First-principles data

Pb4S2SeTe in I-4m2
functional: r2SCAN+SOC
ΔEf: -0.49 eV/atom

Ag3CuAl2 in P3m1
functional: PET-OMAD-S (machine-learned potential)
ΔEf: 0.03 eV/atom

W2ZrB2 in I4/mmm
functional: DFT-PBEsol
ΔEf: -0.36 eV/atom

ScY3S4 in Pm-3m
functional: DFT-r2SCAN
remark: doubtful: it includes the strain energy of another functional's geometry
ΔEf: -2.24 eV/atom